First-principles data

Within HSE06-D3(BJ)//r2SCAN+rVV10 with a CCSD(T) cluster correction, the reaction O-H* + SiH3(NSi2H6) → O-SiH2(NSi2H6)* + H2 (first ligand exchange) on α-cristobalite SiO2(101) with 4.9 single silanols per nm² (1.63 nm² cell) (remark: not checked against measurements) is found to have an adsorption energy before reaction (negative if bound) of -0.64 eV, a reaction energy (from the separated reactants to the separated products) of -1.60 eV and a reaction energy (from the separated reactants to the adsorbed products, before desorption) of -1.46 eV.

Within r2SCAN+rVV10, the reaction N-H* + SiMe3(NC4H8) → N-SiMe3* + pyrrolidine (first ligand exchange) on β-Si3N4(0001) with 6.0 NH2 and 6.0 NH per nm² (1.50 nm² cell) (remark: not checked against measurements) is found to have an adsorption energy before reaction (negative if bound) of -0.65 eV, a reaction energy (from the separated reactants to the separated products) of -0.30 eV, a reaction energy (from the separated reactants to the adsorbed products, before desorption) of -0.71 eV and a desorption energy of the gaseous product of 0.41 eV.

Within rev-vdW-DF2//r2SCAN+rVV10, the reaction H2O(g) → OH* + H* (dissociative adsorption) at two top atoms that surface each other across a trough (bare Si and bare Si) on Si(110) surface with its remaining dangling bonds terminated by H (1.25 nm² cell) (remark: not checked against measurements) is found to have an adsorption energy before reaction (negative if bound) of -0.20 eV and a reaction energy (from the separated reactants to the product) of -2.80 eV.

Within HSE06-D3(BJ)//r2SCAN+rVV10 with a ωB97M-V cluster correction, the etch step (*Si)Ge(OH)3 + H2O(g) → *SiH + Ge(OH)4(g) (H2O breaking the last Ge-Si back bond; once the site has reacted with 2 H2O) on dimerized Si0.5Ge0.5(100)-(2×1) with all dimer atoms singly capped by hydrogen (at the Ge that starts bonded to O at 1.78, O at 1.79, O at 1.80 and Si at 2.39 Å, whose 2.39 Å bond breaks, 1.22 nm² cell) (remark: not checked against measurements; one random arrangement of the alloy) is found to have an adsorption energy before reaction (negative if bound) of -0.42 eV.

Within ωB97M-V//r2SCAN+rVV10 with a CCSD(T) cluster correction, the reaction SiCl2(g) + Cl* → SiCl3* (insertion in a surface bond) at a surface Ge atom on Ge(001)-(2×1):Cl (2.56 nm² cell) (remark: not checked against measurements) is found to have an adsorption energy before reaction (negative if bound) of -0.28 eV and a reaction energy (from the separated reactants to the product) of -2.23 eV.

The reaction N-H* + TiCl4 → N-TiCl3* + HCl (first ligand exchange) on TiN(111), with a full layer of NH in the places of the next N (0.93 nm² cell) was studied in rev-vdW-DF2//r2SCAN+rVV10 (remark: not checked against measurements), where its adsorption energy before reaction (negative if bound) equals -0.89 eV, its reaction energy (from the separated reactants to the separated products) equals -0.41 eV, its reaction energy (from the separated reactants to the separated products, at the best site found) equals -0.69 eV, its reaction energy (from the separated reactants to the adsorbed products, before desorption) equals -0.80 eV and its desorption energy of the gaseous product equals 0.39 eV.

Within rev-vdW-DF2//r2SCAN+rVV10, the etch step CH3Cl(g) → CH3 (on 3 Re) + Cl (on 3 Re) (CH3Cl breaking its C-Cl bond) on bare Re(0001) surface (1.05 nm² cell) (remark: not checked against measurements; its electronic state is in doubt) is found to have an adsorption energy before reaction (negative if bound) of -0.59 eV.

The reaction O-AlMe2* + O3 → O-AlMe(OOOMe)* (oxidant's insertion; following O-H* + AlMe3 → O-AlMe2* + CH4; the grafted Al is bonded to one O and one OH of the surface) on hydroxylated α-Al2O3(0001), with 15.3 bridging OH per nm² (1.37 nm² cell) was studied in ωB97M-V//r2SCAN+rVV10 (remark: not checked against measurements; its electronic state is in doubt; the surface has already gained unpaired spins), where its adsorption energy before reaction (negative if bound) equals -1.40 eV.

The ligand transfer F* + Zn(CH3)2 → CH3* + ZnF(CH3), which hands CH3 to a top Hf atom (originally bonded to 5 F and 3 O) on fluorinated monoclinic HfO2(-111), with 18.3 F per nm² (1.31 nm² cell) was studied in rev-vdW-DF2//r2SCAN+rVV10 (remark: not checked against measurements; the starting site has a lower form; the surface is metastable, as it has a lower form), where its adsorption energy before reaction (negative if bound) equals -0.31 eV, its reaction energy (from the separated reactants to the separated products) equals 1.19 eV, its reaction energy (from the separated reactants to the adsorbed products, before desorption) equals -0.32 eV and its desorption energy of the gaseous product equals 1.52 eV.

The reaction SiH4 → SiH3* + H* (dissociative adsorption) on bare W(110) surface (1.13 nm² cell) was studied in r2SCAN+rVV10 (remark: not checked against measurements), where its adsorption energy before reaction (negative if bound) equals -3.14 eV and its reaction energy (from the separated reactants to the product) equals -3.52 eV.

Within rev-vdW-DF2//r2SCAN+rVV10, the reaction O-Hf(NMe2)3* + H2O → O-Hf(NMe2)2(OH)* + HNMe2 (co-reactant's ligand exchange; following O-H* + Hf(NMe2)4 → O-Hf(NMe2)3* + HNMe2; the grafted Hf is bonded to two O of the surface) on hydroxylated ZrO2 (monoclinic) (-111), 4.5 bridging OH/nm^2 (1.33 nm² cell) (remark: not checked against measurements) is found to have an adsorption energy before reaction (negative if bound) of -1.11 eV, a reaction energy (from the separated reactants to the separated products) of -0.67 eV, a reaction energy (from the separated reactants to the separated products, at the best site found) of -0.81 eV, a reaction energy (from the separated reactants to the adsorbed products, before desorption) of -0.81 eV and a desorption energy of the gaseous product of 0.13 eV.

The reaction Al(CH3)3(g) + H* → Al(CH3)2* + CH4(g) (exchange with a surface group; the molecule's C atom bonds to the surface group's H atom, and the rest of the molecule stays on the surface) at a surface N atom on H-precovered GaN(000-1) (H on three top atoms in four, 1.05 nm² cell) was studied in RPBE//r2SCAN+rVV10 (remark: not checked against measurements), where its adsorption energy before reaction (negative if bound) equals -0.97 eV, its reaction energy (from the separated reactants to the separated products) equals -0.96 eV, its reaction energy (from the separated reactants to the adsorbed products, before desorption) equals -0.90 eV and its desorption energy of the gaseous product equals -0.06 eV.